Task: estimate the r²SCAN result for a Ga atom (bonded to 4 O; 3.33 Å from the defect) at interstitial H (charge +1; as a hydroxyl; nearest metals Ga at 2.5 Å, Ga at 2.7 Å, Ga at 2.7 Å, In at 2.7 Å and Ga at 3.3 Å) in amorphous In-Ga oxide (In:Ga = 1:2) (remark: not checked against measurements; a learned potential made the glass; without the cell's charged background, about 0.2 eV higher per unit of positive charge; with the core hole its sign may differ).
Answer: ΔEB(Ga 1s, initial state) with respect to the pristine-film Ga average 0.40 eV and change in the atom's initial-state Ga 1s binding energy on introducing the defect 0.08 eV

Task: estimate the r2SCAN with HSE06 band edges result for interstitial Ar in wurtzite BeO [P63mc] (in the growth that favours it most, with chemical potentials relative to the elements of 0 eV for Ar) (remark: a lower state may be missing; an unsure finite-size correction; the guest may have taken a host atom's site; not checked against measurements).
Answer: energy of formation for net charge +2 with the electron chemical potential at the VBM 6.16 eV

Q: What does HISS give for interstitial C near the interface of SiO2 on the polar faces of 4H-SiC (model 3) (0.6 Å into the amorphous SiO2 from interface 2, the C face, (000-1), of 4H-SiC against SiO2, bonded to 1 C + 1 O at charge +2, bonded to 1 C + 1 H + 1 O + 1 Si at charge -2) (remark: one site in one model; one charge is only metastable; includes a wider rearrangement of the stack; the defect moves or rebonds away from this site; the same calculation in HSE06 missed its lab check)?
A: The thermodynamic transition level ε(0/-1) relative to the 4H-SiC valence band maximum is 3.81 eV.

Q: What does r²SCAN give for an O atom (bonded to 1 Ga and 3 Zn; 3.52 Å from the defect) at an O vacancy (charge +2; the missing O was bonded to 1 Ga and 2 Zn; nearest metals Zn at 1.8 Å, Ga at 1.9 Å, Zn at 2.2 Å, Ga at 3.1 Å and Zn at 3.4 Å) in amorphous Ga-Zn-O with Ga:Zn = 1:2 (remark: not checked against measurements; a learned potential made the glass; includes a lasting rearrangement of the glass; without the cell's charged background, about 0.2 eV higher per unit of positive charge; with the core hole its sign may differ)?
A: The ΔEB(O 1s, initial state) with respect to the pristine-film O average is 0.39 eV and the change in the atom's initial-state O 1s binding energy on introducing the defect is -0.10 eV.

Q: What does r2SCAN ΔSCF on r2SCAN+rVV10 geometries give for a Ga atom (bonded to 3 C, and to O of the surface) of intact adsorbed GaEt3 on pristine anatase TiO2(101) (adsorption density 0.86 nm⁻²) (remark: its lab check passed, but had no case like this; its calibration, in a metal, may not carry over)?
A: The BE(Ga 2p3/2) relative to E_vac of the surface prior to adsorption (single-line experimental calibration) is 1121.26 eV.

Task: estimate the LAK ΔSCF on r2SCAN geometries result for a Ga atom (neighbours O at 1.84, 1.86, 1.96 and 2.03 Å; H at 1.75 Å; nearest metal In at 2.97 Å; 1.75 Å from the defect) at an O vacancy holding one H (charge +1; as H on metal; the missing O was bonded to 2 In and 2 Ga; nearest metals Ga at 2.0 Å, In at 2.0 Å, In at 2.2 Å, Ga at 2.5 Å and Ga at 3.7 Å) in amorphous In-Ga oxide (In:Ga = 2:1) (remark: not checked against measurements; a learned potential made the glass; without the cell's charged background, about 0.2 eV higher per unit of positive charge).
Answer: Ga 2p core-level shift (CLS) from the mean Ga binding energy in the pristine film -0.08 eV

Q: What does r²SCAN give for the In_Si–O_i center in diamond cubic Si [#227] (total magnetic moment 0 μB for q = +1 and 1 μB for q = 0) (remark: one charge would lose its carrier to a band; such values missed their lab check)?
A: The spectral width of the emission at T = 0 K (e⁻ capture, initial q = +1) is 0.15 eV.

Q: What does HSE06 give for an adatom of Cl on free-standing monolayer ZrNCl (β) (remark: not checked against measurements)?
A: The E^f[D^0] with Cl2(g) as the reservoir is 1.22 eV.

Task: estimate the r2SCAN on HSE06 geometries result for Zn on Al's site next to a vacancy of Al in wurtzite AlN [P63mc] (charge 0, spin 1, about Cs symmetry, nucleus: Al with 4 N at 1.87 to 1.88 Å, 5.11 Å from the atom with the most spin, mean of 2 alike) (remark: the ground state is unsure; may be spin-contaminated; the isotropic part lacks core polarization).
Answer: isotropic hyperfine parameter a for ²⁷Al -15.0 MHz and ²⁷Al anisotropic hyperfine constant b (A∥ = a + 2b) 0.53 MHz

Task: estimate the ωB97M-V/SMD//B3LYP-D4 result for the cleavage of the Nb–O bond by HF in water for the NbO(OH)2-ONbO(OH)2 cluster model of Nb2O5 (3 extra explicit H2O, [etchant] = 1 M, incoming ligand coordinates to the metal first) (remark: this method missed its lab check; the metal has fewer neighbors than in many solids, so may react far more easily than its film; the metal may hold too few waters; ωB97M-V's barriers on metals are below measured ones; forms with a further bridge, which can be much lower, were left out).
Answer: gas-phase electronic energy component of the Gibbs free energy of activation at 25 °C 47.6 kJ mol⁻¹, ΔΔG‡_solv (continuum model, 25 °C) -3.5 kJ mol⁻¹, ZPE contribution to ΔG‡ at 25 °C -6.8 kJ mol⁻¹, thermal enthalpy term ΔH‡_therm of the Gibbs energy of activation at 25 °C -2.0 kJ mol⁻¹ and −TΔ‡S (25 °C) 2.0 kJ mol⁻¹

Task: estimate the r2SCAN with semicore states result for an In atom (bonded to 5 O at 2.08 to 2.25 Å) in amorphous In-Zn oxide (In:Zn = 1:2) (defect-free, quenched sample 6) (remark: such values missed their lab check, which had only other elements; a learned potential made the glass).
Answer: ¹¹⁵In nuclear quadrupole coupling constant (C_Q) 254 MHz

Q: What does r²SCAN give for vanadium (V, which isn't a vacancy) on Si's site in 3C-SiC [F-43m] (in its lowest form at each charge) (remark: not checked against measurements)?
A: The principal value of the isotropic elastic dipole tensor, P, for q = +1 and EF = E_VBM (positive = expansive) is 3.0 eV.

Task: estimate the r2SCAN+rVV10//rev-vdW-DF2 result for the reaction Ru(C2H5)Cp(CO)2* + O* → Ru(C2H5)(CO)2* + cyclo[CH(O)CHCHCHCH]* on Ru(10-11) (remark: this method puts whole depositions too far uphill).
Answer: energy change of the surface reaction, each species adsorbed on its own -0.36 eV

Q: What does RPBE on r2SCAN geometries give for Pd_Rh in RhSi (rhodium silicide) [#62] (chemical potentials bounded by the elemental phases or spontaneous vacancy formation, competing compounds not considered) (remark: not checked against measurements)?
A: The solution energy of Pd under Rh-rich conditions, relative to bulk Pd is 0.48 eV and the solution energy of Pd under Si-rich conditions, relative to bulk Pd is -1.10 eV.

Q: What does PBEsol on rescaled r2SCAN geometries give for P at a vacancy trap on the Si sublattice of VSi2 (vanadium silicide) [#180] (P coordinated by 5 V and 9 Si) (remark: not checked against measurements)?
A: The interstitial P–vacancy binding energy without zero-point correction (positive = attractive) is 6.53 eV and the P–vacancy binding energy (relative to interstitial P, positive for attraction, with r2SCAN ZPE correction) is 6.56 eV.

Task: estimate the r2SCAN+rVV10//rev-vdW-DF2 result for the reaction Ni(Me-amd)2* → Ni(CH3NC(CH3)NCH2)(Me-amd)* + H* on Ni/Si-terminated NiSi(111) precovered with 5.2 Cl per nm² (1.54 nm² cell, Me-amd: N,N'-dimethylacetamidinate) (remark: the same calculation in rev-vdW-DF2 missed its lab check on clean surfaces' barriers; the layer rearranges into a higher form than its reference, and a lower one may exist; the search may have missed a lower arrangement of the layer).
Answer: transition-state energy relative to the adsorbed reactant 1.03 eV, energy of the activated complex relative to the reactant in the gas phase -3.24 eV and change in transition-state energy from the clean surface, with both energies relative to the gas 0.62 eV